Simulation summary

Al4C2SeS (space group I-4), (112) surface by r2SCAN => surface energy σ 1.44 J/m^2
CaBePH (space group P3m1), (01-13) surface by r2SCAN => surface energy σ 1.06 J/m^2